Calculated properties

Hf2ZrS6, neutral S monovacancy (V(S)) (next to 2 Hf and 1 Zr) in a sheet, supercell of 27 atoms
functional: HSEsol
remark: doubtful
total spin magnetic moment of the cell: 2 μ_B

monoclinic MoW2GeSi5 [#8]
functional: rSCAN
near-Fermi-level density of states (DOS, window half-width ≈ 0.4 eV): 0.115 states/eV per atom

hexagonal RuIr(11-20) surface [#187], film 6.8 angstroms in thickness
functional: PW91
remark: doubtful: it includes the strain energy of another functional's geometry
surface formation energy: 3.44 J m⁻²

rutile tin dioxide(0 0 1) surface [#136], film 6.4 angstroms in thickness
functional: PBEsol
nearest-neighbor distance averaged over all atoms: 1.983 Å
height difference between the highest and lowest nuclei in the film: 5.104 Å
closest atom–atom distance: 1.964 Å

t-hafnia(1 0 0) surface, film 5.4 angstroms in thickness
functional: PBE0@PBE
CBM depth below vacuum: 1.42 eV
experimental value: HfO2 (phase not stated): electron affinity 2.5 eV

monoclinic AgCu(0 0 1) surface [#12], film 17.2 angstroms in thickness
functional: vdW-DF-C09
remark: doubtful: it includes the strain energy of another functional's geometry
surface formation energy: 1.64 J m⁻²

tetragonal BaO2 [I4/mmm], (001) surface, 3.5 Å film
functional: PBE
surface formation energy: 0.25 J m⁻²

tetragonal BiCuSeO(1 0 0) surface [#129], film 7.9 angstroms in thickness
functional: revPBE
calculated VBM–CBM gap: 0.51 eV
experimental value: bulk BiCuSeO (ZrCuSiAs type, P4/nmm): band gap 0.8 eV

orthorhombic MgHfB4 [#47], substitutional Ti on the Hf site (Ti(Hf)), Ti doping level: 12.5%
functional: r2SCAN
near-Fermi-level density of states (DOS, window half-width ≈ 0.4 eV): 0.204 states/eV per atom

trigonal Sn4TeS3Se4 [#156], sheet, 1-layer slab
functional: r2SCAN
CBM effective mass: 0.32 m₀

rhombohedral LiAgBi2O6 [#146]
functional: r2SCAN
cell volume per atom: 13.7 A^3/atom

monoclinic Ge4S2SeTe [#8]
functional: rev-vdW-DF2
cell volume per atom: 23.6 A^3/atom

cubic ordered NaBr0.25Cl0.75 [#221]
functional: PBEsol
mass per unit volume: 2.517 g/cc
nearest-neighbor distance averaged over all atoms: 2.842 Å
unit-cell parameter a: 5.683 Å
mean bond length at the Br site for 6-fold coordination: 2.842 Å
mean bond length at the Cl site for 6-fold coordination: 2.842 Å

orthorhombic CoNi4Si10 [#71], substitutional In on the Si site (In(Si)) (next to 2 Co, 2 Ni and 6 Si), In doping level: 10%
functional: PBE
remark: doubtful: the average over energy may be far from the value at the Fermi level itself, and can even change the other way
near-Fermi-level density of states (DOS, window half-width ≈ 0.4 eV): 0.256 states/eV per atom

cubic perovskite barium stannate, substitutional In on the Sn site (In(Sn)), substitution level 1/8
functional: PBE
remark: doubtful: it includes the strain energy of another functional's geometry
substitution energy: 1.15 eV

MoSSe [P-3m1], sheet, 2 layers
functional: PET-OMAD-S+D3(BJ) (machine-learned potential)
cleavage energy E_cl: 0.89 J m⁻²